DFT results

- gas-phase dissociative ionization e⁻ + SH(NMe2) → SH + NMe2⁺ + 2 e⁻: r2SCAN-D4//ωB97X-D3(BJ) (remark: not checked against measurements; a ground state's spin is unsure; the ion is taken intact, though it has a lower isomer) thermochemical threshold energy at 0 K 10.88 eV
- the gas-phase ion-pair formation e⁻ + GeF4(OH2) → GeF4⁻ + H2O⁺ + e⁻: ωB97M-V//ωB97X-D3(BJ) (remark: not checked against measurements) thermochemical threshold energy at 0 K 11.29 eV